Calculations on HF-induced splitting of Si(GeH₃)(OH)₂-GeH₃ (SiGe model cluster) at its Si–Ge bond under aqueous conditions (extra explicit waters: 3, etchant: 1 M, mechanism: associative) with ωB97M-V/C-PCM//B3LYP-D4 (remark: this method missed its lab check; in ωB97M-V/SMD it lies below a neighboring minimum, so is no barrier from that side) yield a ΔG(TS3, H transfer) vs. separated reactants at 25 °C of 35.8 kJ mol⁻¹.